Computed values

Compound, Functional, W_sep [J m⁻²], d_min (film–substrate) [angstrom], Interfacial dipole energy [eV]
"SrBi2Ta2O9(100) [Cmc21]/Si(110) [Fd-3m] stack, coincidence cell 3", r²SCAN+rVV10, 2.38, 1.66, 0.216